{"formula": "Tm10In3Sb3", "sg": "P-62m, hexagonal", "case": "anion: Sb", "xc": "r²SCAN+rVV10", "energy of hydrolysis to SbH3 [eV per H₂O]": -1.36}